Simulation summary

InSeS (space group No. 14) | DFT-r2SCAN | cell length a: 5.465 Å | lattice parameter b: 8.684 Å | lattice constant c: 6.717 Å | density: 4.708 g cm⁻³ | average nearest-neighbour interatomic distance: 2.457 Å | lattice parameter β (conventional cell): 91.83 °
AgCuIn₂S₄ (space group No. 82) | DFT-r2SCAN | cell length a: 5.671 Å | lattice constant c: 11.36 Å | density: 4.812 g cm⁻³ | average nearest-neighbour interatomic distance: 2.387 Å
Ag₂SiS₃ (space group No. 9), at 6 GPa | DFT-PBEsol | cell length a: 6.198 Å | lattice parameter b: 11.93 Å | lattice constant c: 6.244 Å | density: 5.013 g cm⁻³ | average nearest-neighbour interatomic distance: 2.196 Å | shortest S–neighbor distance in the first coordination shell: 2.059 Å [experimental value: Ag2SiS3 (monoclinic, P21/c) at ambient pressure: density 4.3988 g/cm³ (calculated from X-ray cell)]
ZnCrF6 (space group R-3), -1.2% uniaxial strain along [0001] | DFT-HSE06 | cell length a: 5.204 Å | lattice constant c: 13.16 Å | density: 3.734 g cm⁻³ | average nearest-neighbour interatomic distance: 1.843 Å | shortest F–neighbor distance in the first coordination shell: 1.816 Å | longest F–X distance (X = first-shell neighbor): 2.030 Å
zircon-type ZrSiO₄, +3% biaxial strain in the (110) plane | DFT-r2SCAN | cell length a: 6.610 Å | lattice constant c: 6.168 Å | density: 4.527 g cm⁻³ | average nearest-neighbour interatomic distance: 1.720 Å | shortest O–neighbor distance in the first coordination shell: 1.637 Å | longest O–X distance (X = first-shell neighbor): 1.637 Å [experimental value: unstrained ZrSiO4 (zircon (high), I41/amd): density 4.68 g/cm³; unstrained ZrSiO4 (zircon, I41/amd): a = 6.604, c = 5.98 Å (natural, 1.2 wt% HfO2)]
Sb₂Al₃P₅ (space group No. 119), at 3 GPa | DFT-r2SCAN | cell length a: 3.799 Å | lattice constant c: 31.22 Å | density: 3.533 g cm⁻³ | average nearest-neighbour interatomic distance: 2.428 Å
TiMo3 (space group Immm) | DFT-r2SCAN | cell length a: 3.159 Å | lattice parameter b: 4.421 Å | lattice constant c: 8.945 Å | density: 8.926 g cm⁻³ | average nearest-neighbour interatomic distance: 2.695 Å | average distance from Ti to its 14 nearest neighbors: 2.910 Å
K2NaI2Br (space group Immm) | DFT-r2SCAN | cell length a: 4.685 Å | lattice parameter b: 6.909 Å | lattice constant c: 14.31 Å | density: 3.119 g cm⁻³ | average nearest-neighbour interatomic distance: 3.237 Å
Sc₃In₃HfSe₈ (space group No. 166) | DFT-r2SCAN | cell length a: 7.760 Å | lattice constant c: 23.06 Å | density: 5.341 g cm⁻³ | average nearest-neighbour interatomic distance: 2.800 Å
In5P2Sb3 (space group I-4m2) | DFT-r2SCAN | cell length a: 4.451 Å | lattice constant c: 31.49 Å | density: 5.331 g cm⁻³ | average nearest-neighbour interatomic distance: 2.693 Å
Mg₂Pb₂SnS₅ (space group No. 160) | DFT-r2SCAN | cell length a: 3.966 Å | lattice constant c: 49.85 Å | density: 5.445 g cm⁻³ | average nearest-neighbour interatomic distance: 2.772 Å | shortest Pb–neighbor distance in the first coordination shell: 2.939 Å | longest Pb–X distance (X = first-shell neighbor): 2.972 Å
In₃GaP₃As (space group No. 8), +2.4% biaxial strain in the (001) plane | DFT-HSE06 | cell length a: 14.02 Å | lattice parameter b: 4.227 Å | lattice constant c: 7.056 Å | density: 4.712 g cm⁻³ | average nearest-neighbour interatomic distance: 2.506 Å | shortest In–neighbor distance in the first coordination shell: 2.552 Å
orthorhombic CaCl2 (space group Pnnm) | DFT-r2SCAN | cell length a: 6.238 Å | lattice parameter b: 6.493 Å | lattice constant c: 4.158 Å | density: 2.188 g cm⁻³ | average nearest-neighbour interatomic distance: 2.745 Å | smallest separation between any calcium atom and another atom: 2.745 Å [experimental value: a = 6.24, c = 4.2 Å (on the paper's own axes), density 2.15 g/cm³ (hydrophilite)]
8H-SiC, -1.5% uniaxial strain along [0001] | DFT-r2SCAN | cell length a: 3.082 Å | lattice constant c: 19.83 Å | density: 3.265 g cm⁻³ | average nearest-neighbour interatomic distance: 1.868 Å | shortest C–neighbor distance in the first coordination shell: 1.867 Å | longest C–X distance (X = first-shell neighbor): 1.883 Å [experimental value: unstrained SiC (2H wurtzite, P63mc): density 3.2 g/cm³ (single crystal, X-ray density, X-ray diffraction); unstrained SiC (8H, P63mc): a = 3.079, c = 20.147 Å (300 K)]
NiAs-type ScTe (space group No. 194), -2% biaxial strain in the (11-20) plane | DFT-r2SCAN | cell length a: 4.098 Å | lattice constant c: 6.785 Å | density: 5.691 g cm⁻³ | average nearest-neighbour interatomic distance: 2.917 Å | shortest Sc–neighbor distance in the first coordination shell: 2.917 Å | longest Sc–X distance (X = first-shell neighbor): 2.939 Å [experimental value: unstrained ScTe (NiAs type, P63/mmc): a = 4.12, c = 6.748 Å; unstrained ScTe (hexagonal, P63/mmc): density 5.65 g/cm³ (298 K)]
CN₂OS₂ (space group No. 19), at 1 GPa | r²SCAN+D3(BJ) | cell length a: 4.061 Å | lattice parameter b: 9.289 Å | lattice constant c: 10.30 Å | density: 2.053 g cm⁻³ | average nearest-neighbour interatomic distance: 1.407 Å | shortest O–neighbor distance in the first coordination shell: 1.466 Å
Rb2Sn2PSb (space group P3m1) | DFT-HSE06 | cell length a: 4.246 Å | lattice constant c: 13.55 Å | density: 4.406 g cm⁻³ | average nearest-neighbour interatomic distance: 3.030 Å
stannite Cu₂CdSnS₄ (space group No. 121), at 3 GPa | DFT-HSE06 | cell length a: 5.548 Å | lattice constant c: 10.74 Å | density: 4.888 g cm⁻³ | average nearest-neighbour interatomic distance: 2.342 Å | shortest Cd–neighbor distance in the first coordination shell: 2.513 Å | longest Cd–X distance (X = first-shell neighbor): 2.513 Å [experimental value: Cu2CdSnS4 (tetragonal, I-42m) at ambient pressure: a = 5.592 Å, density 4.766 g/cm³ (X-ray density)]
Au₂CuSbSe₄ (space group No. 121) | DFT-r2SCAN | cell length a: 5.820 Å | lattice constant c: 12.03 Å | density: 7.294 g cm⁻³ | average nearest-neighbour interatomic distance: 2.477 Å | shortest Cu–neighbor distance in the first coordination shell: 2.401 Å | longest Cu–X distance (X = first-shell neighbor): 2.401 Å
Ge₄SnSSe₄ (space group No. 160) | DFT-PBEsol | cell length a: 3.941 Å | lattice constant c: 49.63 Å | density: 5.650 g cm⁻³ | average nearest-neighbour interatomic distance: 2.688 Å
Hf3SSe4Te (space group P3m1), -1% uniaxial strain along [11-20] | r²SCAN+D3(BJ) | cell length a: 3.757 Å | lattice constant c: 18.84 Å | density: 7.337 g cm⁻³ | average nearest-neighbour interatomic distance: 2.656 Å | shortest Te–neighbor distance in the first coordination shell: 2.862 Å | longest Te–X distance (X = first-shell neighbor): 2.871 Å
K₂ScTlI₆ (space group No. 146) | DFT-r2SCAN | cell length a: 8.524 Å | lattice constant c: 21.58 Å | density: 3.995 g cm⁻³ | average nearest-neighbour interatomic distance: 3.081 Å
IrNiCu (space group I4mm), at 10 GPa | DFT-r2SCAN | cell length a: 2.602 Å | lattice constant c: 10.40 Å | density: 14.83 g cm⁻³ | average nearest-neighbour interatomic distance: 2.481 Å | shortest Cu–neighbor distance in the first coordination shell: 2.467 Å | longest Cu–X distance (X = first-shell neighbor): 2.610 Å
SrCr₂C₂ (space group No. 139), -0.5% biaxial strain in the (001) plane | DFT-r2SCAN | cell length a: 3.658 Å | lattice constant c: 10.81 Å | density: 4.951 g cm⁻³ | average nearest-neighbour interatomic distance: 2.240 Å | shortest Sr–neighbor distance in the first coordination shell: 3.209 Å | longest Sr–X distance (X = first-shell neighbor): 3.658 Å
Cu₂CrS₄ (space group No. 111) | r²SCAN+rVV10 | cell length a: 5.207 Å | lattice constant c: 5.123 Å | density: 3.673 g cm⁻³ | average nearest-neighbour interatomic distance: 2.160 Å | average distance from Cu to its 4 nearest neighbors: 2.248 Å
CaMn2P2 (space group P-3m1) | DFT-PBEsol | cell length a: 3.726 Å | lattice constant c: 6.686 Å | density: 4.376 g cm⁻³ | average nearest-neighbour interatomic distance: 2.355 Å
Ni₄AgAl₅ (space group No. 123) | DFT-r2SCAN | cell length a: 2.860 Å | lattice constant c: 15.42 Å | density: 6.286 g cm⁻³ | average nearest-neighbour interatomic distance: 2.507 Å
GeFBr (space group No. 31) | r²SCAN+rVV10 | cell length a: 3.871 Å | lattice parameter b: 7.889 Å | lattice constant c: 4.234 Å | density: 4.406 g cm⁻³ | average nearest-neighbour interatomic distance: 2.116 Å | average distance from Br to its 2 nearest neighbors: 2.658 Å
Hf₂PtS₅Se (space group No. 156) | r²SCAN+D3(BJ) | cell length a: 3.616 Å | lattice constant c: 17.10 Å | density: 6.786 g cm⁻³ | average nearest-neighbour interatomic distance: 2.502 Å | shortest Se–neighbor distance in the first coordination shell: 2.651 Å | longest Se–X distance (X = first-shell neighbor): 2.651 Å
Y₂ScInN₄ (space group No. 123), +1.5% biaxial strain in the (001) plane | DFT-r2SCAN | cell length a: 4.836 Å | lattice constant c: 4.700 Å | density: 5.946 g cm⁻³ | average nearest-neighbour interatomic distance: 2.350 Å | shortest In–neighbor distance in the first coordination shell: 2.350 Å | longest In–X distance (X = first-shell neighbor): 2.418 Å
Ba₄PI₄Br (space group No. 12), -1.6% biaxial strain in the (100) plane | DFT-r2SCAN | cell length a: 21.50 Å | lattice parameter b: 4.766 Å | lattice constant c: 9.126 Å | density: 4.279 g cm⁻³ | average nearest-neighbour interatomic distance: 3.331 Å | shortest I–neighbor distance in the first coordination shell: 3.390 Å
Mg₄Pt₃AuGa₂ (space group No. 5), +1% biaxial strain in the (001) plane | DFT-r2SCAN | cell length a: 8.955 Å | lattice parameter b: 5.537 Å | lattice constant c: 8.221 Å | density: 9.447 g cm⁻³ | average nearest-neighbour interatomic distance: 2.607 Å | shortest Mg–neighbor distance in the first coordination shell: 2.767 Å